Calculated properties

bcc elemental tantalum, dilute Mg impurity / DFT (r2SCAN) (remark: it replaces Ta) / solution enthalpy referenced to the pure solute element 1.14 eV / dissolution energy at saturation 1.14 eV / ΔV 1.6 Å³ per solute atom / strongest impurity–vacancy binding energy (vacancy on a neighbouring site) 0.25 eV
Cu2MgSnTe4 (space group I-42m, no. 121), Te vacancy (V_Te), optimal growth conditions for forming the defect / r²SCAN+rVV10 with HSE06 band edges (remark: further charges may be stable) / formation energy at the VBM for charge state 0 1.65 eV
Sr2ScGaS5 (space group Cmc21, no. 36), S vacancy (V_S), at (0, 0.29, 0.02) on Wyckoff site 4a, growth optimized to form this defect / r²SCAN with HSE06 band edges (remark: further charges may be stable) / E_form (EF at midgap) 1.35 eV
MgCdSi2As4 (space group I-4, no. 82), P at the Si position (P_Si), 2d position, fractional coordinates 0, 0.5, 0.75 / r²SCAN with HSE06 band edges (remark: further charges may be stable) / transition level (+1/-1) above Ev 1.37 eV / transition level (+1/-1) below Ec 0.51 eV